| Compound | Symmetry | observed | Functional | Remark | Formation energy [eV/atom] |
|---|---|---|---|---|---|
| Rh7Zn | Fm-3m | - | PBEsol | - | -0.07 |
| CsCuF6 | R-3 | - | r²SCAN | - | -1.65 |
| MgHgSeTe | Pmm2, orthorhombic | - | PET-MAD-S 1.6 (machine-learned potential) | - | -0.73 |
| TiMoSe2Te2 | C2/m, monoclinic | - | vdW-DF2 | - | -0.50 |
| Hf3Sn | Cmcm | - | optPBE-vdW | doubtful: it includes the strain energy of another functional's geometry | -0.20 |
| Cu2TlAlSe4 | Aem2 | - | PBEsol | - | -0.37 |
| Pb3SeTe2 | P-3m1, trigonal | - | r²SCAN | - | -0.56 |
| Ag4Cd4Bi | I4/mmm, tetragonal | - | r²SCAN | - | 0.03 |
| NiCu6 | R-3m | - | PET-OMat-S (machine-learned potential) | - | 0.04 |
| Cu3Ag3Sn2In2 | Pm, monoclinic | - | PET-OMat-S (machine-learned potential) | - | 0.04 |
| Al6N3As2Sb | Cm | - | r²SCAN | - | -0.68 |
| Ti3Ni3PtP4 | Cm, monoclinic | - | BEEF-vdW | doubtful: it includes the strain energy of another functional's geometry | -0.71 |
| TiFeGe | P63/mmc | - | r²SCAN | doubtful: it includes the strain energy of another functional's geometry | -0.25 |
| In6AlAs2Sb5 | Cm, monoclinic | - | PBEsol | - | -0.12 |
| NbPt2Al3 | P4/mmm, tetragonal | - | r²SCAN | - | -0.80 |
| Zr4Ir3RhPt4Zn4 | P-43m, cubic | - | MACE-MPA-0 (machine-learned potential) | - | -0.72 |
| Nb2PtSi2 | Immm, orthorhombic | - | PET-OMat-S (machine-learned potential) | - | -0.72 |
| Cd5BeSSe5 | P3m1, trigonal | - | PBEsol | - | -0.52 |
| FeTi2Te4 | C2/m, monoclinic | - | r²SCAN+rVV10 | - | -0.52 |
| β-GeTe | - | GeTe (R3m): formation enthalpy -7.8 kcal/mol (298 K) | LDA | - | -0.10 |
| RbHg4P3 | R-3m | - | r²SCAN | - | 0.03 |
| KReBr6 | R-3, rhombohedral | - | PBEsol | - | -0.78 |
| InGeSb | P63mc, hexagonal | - | TM | - | 0.07 |
| Fe7Ge | Fm-3m, cubic | - | r²SCAN | - | 0.02 |
| NbRu5C4 | P4/mmm, tetragonal | - | r²SCAN+SOC | doubtful: it includes the strain energy of another functional's geometry | 0.75 |
| C4H3P3 | Pc, monoclinic | - | r²SCAN+D3(BJ) | - | 0.38 |
| PoSe2 | C2/m, monoclinic | - | r²SCAN+D3(BJ) | - | -0.06 |
| Ta3MoW2C3 | P3m1, trigonal | - | SCAN | doubtful: it includes the strain energy of another functional's geometry | -0.32 |
| MnCo2Ni9 | P4/mmm, tetragonal | - | HSE06 | - | -0.18 |
| Ti3PtS8 | P-3m1, trigonal | - | rev-vdW-DF2 | - | -1.21 |
| ZrCdMg2 | P4/mmm, tetragonal | - | PBEsol | - | -0.07 |
| LuAl2 | P6/mmm | - | PBEsol | - | -0.47 |